First-principles data

DD-r²SCAN gives the complex formed by the H interstitial and a C-for-Si substitution in beta-silicon nitride (lowest formation energy configuration for each q) (remark: not checked against measurements) a P_min (q = -3, EF at VBM), lowest principal value of the elastic dipole tensor Pij (P > 0 for expansion) of -4.3 eV, a second-largest principal value of the elastic dipole tensor Pij at q = -3 with the Fermi level at the valence band edge (positive sign for expansion) of 10.7 eV and a maximum eigenvalue of the elastic dipole tensor Pij for q = -3 and EF = E_VBM (positive = expansive) of 20.7 eV.

a collision-limit estimate on ωB97M-V//PBE0-D3(BJ) gives the gas-phase reaction BiFCl2 → BiCl2 + F (remark: not checked against measurements) a common logarithm of an upper bound on the high-pressure-limit rate constant in s⁻¹ at 200 °C of -27.2, a common logarithm of an upper bound on the high-pressure-limit rate constant in s⁻¹ at 300 °C of -19.5 and a common logarithm of an upper bound on the high-pressure-limit rate constant in s⁻¹ at 400 °C of -14.1.